Computed values

[r2SCAN+rVV10, against HSE06's band edges] rhombohedral Ag3 La1 S6 Sb2 (R3), Pd on the Ag site: defect's donor level, below the conduction-band bottom = 1.89 eV, defect's acceptor level, above the valence-band top = 0.38 eV, defect's deepest level, from the nearer band edge = 0.38 eV, peak energy of the acceptor's emission = 0.93 eV, defect's classical barrier to capture = 0.31 eV
[r2SCAN+rVV10, against HSE06's band edges] trigonal Be7 Hg1 Te8 (P3m1), H interstitial defect: defect's donor level, below the conduction-band bottom = 1.49 eV, defect's acceptor level, above the valence-band top = 0.46 eV, defect's deepest level, from the nearer band edge = 0.46 eV, formation energy of interstitial H⁺ at the valence-band top = 1.58 eV
[r2SCAN+rVV10, against HSE06's band edges] monoclinic Ga1 Ge8 Li1 S12 Se16 Zn10 (C2), As on the Se site: defect's donor level, below the conduction-band bottom = 2.14 eV, defect's acceptor level, above the valence-band top = 1.31 eV, defect's deepest level, from the nearer band edge = 1.31 eV, peak energy of the acceptor's emission = 0.96 eV, defect's classical barrier to capture = 0.49 eV
[r2SCAN, against HSE06's band edges] tetragonal As4 Hg1 Si2 Zn1 (I-4), H interstitial defect: defect's donor level, below the conduction-band bottom = 0.52 eV, defect's acceptor level, above the valence-band top = 0.90 eV, defect's deepest level, from the nearer band edge = 0.52 eV, formation energy of interstitial H⁺ at the valence-band top = 0.92 eV
[r2SCAN, against HSE06's band edges] monoclinic As1 Cs3 O1 (Cm), H interstitial defect: defect's donor level, below the conduction-band bottom = 0.32 eV, defect's acceptor level, above the valence-band top = 0.79 eV, defect's deepest level, from the nearer band edge = 0.32 eV, formation energy of interstitial H⁺ at the valence-band top = -0.04 eV
[r2SCAN+rVV10, against HSE06's band edges] orthorhombic As2 Be1 Ge1 (Pna2_1), H interstitial defect: defect's donor level, below the conduction-band bottom = 0.56 eV, defect's acceptor level, above the valence-band top = 0.53 eV, defect's deepest level, from the nearer band edge = 0.53 eV, formation energy of interstitial H⁺ at the valence-band top = 1.68 eV
[r2SCAN, against HSE06's band edges] AlSiCN (P3m1), interstitial H: defect's donor level, below the conduction-band bottom = 2.01 eV, defect's acceptor level, above the valence-band top = 2.40 eV, defect's deepest level, from the nearer band edge = 2.01 eV, formation energy of interstitial H⁺ at the valence-band top = 0.03 eV
[r2SCAN, against HSE06's band edges] orthorhombic cadmium aluminate (Pnma), F interstitial defect: defect's donor level, below the conduction-band bottom = 1.77 eV, defect's acceptor level, above the valence-band top = 2.67 eV, defect's deepest level, from the nearer band edge = 1.77 eV
[r2SCAN, against HSE06's band edges] tetragonal ordered Mg0.8Cd0.2S (I4/m), N on the S site: defect's donor level, below the conduction-band bottom = 2.12 eV, height of N's acceptor level above the valence-band top = 0.89 eV, defect's deepest level, from the nearer band edge = 0.89 eV
[r2SCAN, against HSE06's band edges] chalcopyrite copper gallium telluride, H interstitial defect: defect's donor level, below the conduction-band bottom = 0.75 eV, defect's acceptor level, above the valence-band top = 0.57 eV, defect's deepest level, from the nearer band edge = 0.57 eV, formation energy of interstitial H⁺ at the valence-band top = 1.53 eV
[r2SCAN+rVV10, against HSE06's band edges] trigonal Hf2 N2 S1 (P-3m1), H interstitial defect: defect's donor level, below the conduction-band bottom = 0.63 eV, defect's acceptor level, above the valence-band top = 1.14 eV, defect's deepest level, from the nearer band edge = 0.63 eV, formation energy of interstitial H⁺ at the valence-band top = 0.55 eV
[r2SCAN, against HSE06's band edges] tetragonal Mg2 O4 Pt1 (I-42d), O vacancy: defect's donor level, below the conduction-band bottom = 2.44 eV, defect's deepest level, from the nearer band edge = 1.36 eV
[r2SCAN, against HSE06's band edges] hexagonal B1 H1 P1 (P6_3mc), Si on the P site: defect's donor level, below the conduction-band bottom = 2.47 eV, dopant acceptor level above the valence-band top = 0.77 eV, defect's deepest level, from the nearer band edge = 0.77 eV
[r2SCAN, against HSE06's band edges] CuScS2 (P3m1), interstitial H: defect's donor level, below the conduction-band bottom = 0.73 eV, defect's acceptor level, above the valence-band top = 1.15 eV, defect's deepest level, from the nearer band edge = 0.73 eV, formation energy of interstitial H⁺ at the valence-band top = 0.99 eV
[r2SCAN, against HSE06's band edges] monoclinic Al1 Ga1 O6 Sc2 (P2_1/c), F interstitial defect: defect's donor level, below the conduction-band bottom = 3.95 eV, defect's acceptor level, above the valence-band top = 2.72 eV, defect's deepest level, from the nearer band edge = 2.72 eV
[r2SCAN, against HSE06's band edges] Tm3Al5O12 (Ia-3d), interstitial H (remark: 4f levels left out): defect's donor level, below the conduction-band bottom = 2.15 eV, defect's acceptor level, above the valence-band top = 4.42 eV, defect's deepest level, from the nearer band edge = 2.15 eV, formation energy of interstitial H⁺ at the valence-band top, from H2 gas = -1.94 eV
[r2SCAN, against HSE06's band edges] HfGeO4 (I41/a), interstitial Mg: defect's donor level, below the conduction-band bottom = 1.55 eV, defect's deepest level, from the nearer band edge = 1.55 eV
[r2SCAN, against HSE06's band edges] YAP (yttrium orthoaluminate), Si on the Al site: defect's donor level, below the conduction-band bottom = 0.78 eV, defect's acceptor level, above the valence-band top = 6.58 eV, defect's deepest level, from the nearer band edge = 0.78 eV
[r2SCAN, against HSE06's band edges] hexagonal boron arsenide (P6_3mc), H interstitial defect: defect's donor level, below the conduction-band bottom = 1.50 eV, defect's acceptor level, above the valence-band top = 0.64 eV, defect's deepest level, from the nearer band edge = 0.64 eV, formation energy of interstitial H⁺ at the valence-band top = 2.60 eV
[r2SCAN, against HSE06's band edges] wurtzite aluminum nitride (P6_3mc), Co interstitial defect: defect's donor level, below the conduction-band bottom = 1.44 eV, defect's acceptor level, above the valence-band top = 4.66 eV, defect's deepest level, from the nearer band edge = 1.44 eV
[r2SCAN, against HSE06's band edges] monoclinic Mo1 O7 Te2 (P2_1/c), K interstitial defect: defect's donor level, below the conduction-band bottom = 1.08 eV, defect's deepest level, from the nearer band edge = 1.08 eV
[r2SCAN, against HSE06's band edges] rhombohedral Ge5 O14 Tl8 (R-3c), H interstitial defect: defect's donor level, below the conduction-band bottom = 0.74 eV, defect's acceptor level, above the valence-band top = 2.27 eV, defect's deepest level, from the nearer band edge = 0.74 eV, formation energy of interstitial H⁺ at the valence-band top, from H2 gas = -0.71 eV
[r2SCAN+rVV10, against HSE06's band edges] IrPO4 (Cmcm), interstitial H: defect's donor level, below the conduction-band bottom = 1.02 eV, defect's deepest level, from the nearer band edge = 1.02 eV, formation energy of interstitial H⁺ at the valence-band top = 0.02 eV
[r2SCAN+rVV10, against HSE06's band edges] stannite-type Cu2CdSiTe4, H interstitial defect: defect's donor level, below the conduction-band bottom = 0.86 eV, defect's acceptor level, above the valence-band top = 0.43 eV, defect's deepest level, from the nearer band edge = 0.43 eV, formation energy of interstitial H⁺ at the valence-band top = 1.36 eV